Computed values

Crystal, Case, Functional, Remark, V share of the CB edge [%], CB edge exchange splitting (minority spin minus majority spin) [eV]
diamond-structure Ge (Fd-3m) in which V replaces 1.56% of the atoms (N_V = 6.8×10²⁰ cm⁻³), "periodic arrangement of neutral dopant atoms, undoped bulk r2SCAN cell dimensions, without spin-orbit coupling, E_CBM evaluated at L", LAK on r2SCAN geometries, not checked against measurements, 0.5, 0.009